First-principles data

Within r²SCAN+rVV10, the Ag(100) (Fm-3m)/MgRh2O4(100) (Fd-3m) interface is found to have a minimum distance across the interface d_min of 2.20 Å and an interface dipole barrier of -1.12 eV.

Within r²SCAN+rVV10, the SrZnF4(001) (I41/a)/Cu3NbS4(100) (P-43m) interface is found to have a minimum distance across the interface d_min of 2.04 Å.

Within r²SCAN+rVV10, the TaN(10-10) (P-6m2)/ScNiBi(100) (F-43m) interface is found to have a minimum distance across the interface d_min of 1.99 Å and an interface dipole barrier of 1.56 eV.

the PbTiO3(100) (Pm-3m)/CdSe(100) (F-43m) interface was studied in r²SCAN+rVV10, where its minimum distance across the interface d_min equals 2.18 Å.

Within r²SCAN+rVV10, the CoSi2(110) (Fm-3m)/AlGaN2(010) (Pmc21) [wurtzite (10-10)] interface, lattice match 4 is found to have a minimum distance across the interface d_min of 1.87 Å and an interface dipole barrier of 0.760 eV.

Within r²SCAN+rVV10, the Na(110) (Im-3m)/GdVO4(100) (I41/amd) interface is found to have a minimum distance across the interface d_min of 2.31 Å and an interface dipole barrier of -1.54 eV.

Within r²SCAN+rVV10, the Sr(10-11) (P63/mmc)/Li3TaO4(010) (C2/c) interface is found to have a minimum distance across the interface d_min of 2.52 Å and an interface dipole barrier of 0.824 eV.

the Pb(111) (Fm-3m)/Cu3AsS4(010) (Pmn21) interface was studied in r²SCAN+rVV10, where its minimum distance across the interface d_min equals 2.71 Å and its interface dipole barrier equals -1.27 eV.

Fm-3m HoAs(100) on Fm-3m CaS(100), fit 2 was studied in r²SCAN+rVV10, where its minimum distance across the interface d_min equals 2.97 Å and its interface dipole barrier equals 0.489 eV.

Within r²SCAN+rVV10, the PrMg(110) (Pm-3m)/SrTiO3(110) (Pm-3m) interface, lattice match 2 is found to have a minimum distance across the interface d_min of 2.06 Å and an interface dipole barrier of -0.382 eV.

the Pd(111) (Fm-3m)/CdSe(10-10) (P63mc) interface was studied in r²SCAN+rVV10, where its minimum distance across the interface d_min equals 2.39 Å and its interface dipole barrier equals 0.161 eV.

Pnna SnWO4(010) on P3121 GeO2(10-10) was studied in r²SCAN+rVV10, where its minimum distance across the interface d_min equals 2.00 Å.

Pnma Co2Si(100) on C2/c BiO2(111) was studied in r²SCAN+rVV10, where its minimum distance across the interface d_min equals 1.64 Å and its interface dipole barrier equals -1.56 eV.

Within r²SCAN+rVV10, the PtSi(100) (Pnma)/HfGeO4(112) (I41/a) interface is found to have a minimum distance across the interface d_min of 1.65 Å and an interface dipole barrier of 0.467 eV.

Within r²SCAN+rVV10, the Ir2P(100) (Fm-3m)/In4Se3(100) (Pnnm) interface is found to have a minimum distance across the interface d_min of 2.53 Å and an interface dipole barrier of 1.11 eV.

Pmmn Cu3Sn(001) on Cmc21 SrBi2Ta2O9(110) was studied in r²SCAN+rVV10, where its minimum distance across the interface d_min equals 1.93 Å and its interface dipole barrier equals 0.354 eV.

Within r²SCAN+rVV10, the Ag(111) (Fm-3m)/Cr2O3(0001) (R-3c) interface is found to have a minimum distance across the interface d_min of 2.79 Å and an interface dipole barrier of 0.956 eV.

Within r²SCAN+rVV10, the TaC(100) (Fm-3m)/HfO2(100) (Pca21) interface is found to have a minimum distance across the interface d_min of 2.08 Å and an interface dipole barrier of -0.752 eV.

Within r²SCAN+rVV10, the Al(100) (Fm-3m)/Ge3N4(10-10) (P31c) interface is found to have a minimum distance across the interface d_min of 1.82 Å and an interface dipole barrier of 0.161 eV.

Within r²SCAN+rVV10, Fm-3m Pt(100) on Pnma Sb2Se3(100) is found to have a minimum distance across the interface d_min of 2.42 Å and an interface dipole barrier of 0.545 eV.

P63/mmc Hf(10-10) on P21/c Ba2TiO4(001), fit 2 was studied in r²SCAN+rVV10, where its minimum distance across the interface d_min equals 2.03 Å and its interface dipole barrier equals 2.31 eV.

Within r²SCAN+rVV10, Fd-3m LaNi2(100) on P63mc CdSe(11-20) is found to have a minimum distance across the interface d_min of 2.37 Å and an interface dipole barrier of -1.79 eV.

Fm-3m Au(110) on Fm-3m Rb2O(111) was studied in r²SCAN+rVV10, where its minimum distance across the interface d_min equals 3.33 Å and its interface dipole barrier equals 3.38 eV.

Within r²SCAN+rVV10, P63/mmc Ti3AlC2(0001) on Pnma LaYO3(110) is found to have a minimum distance across the interface d_min of 2.07 Å and an interface dipole barrier of 4.16 eV.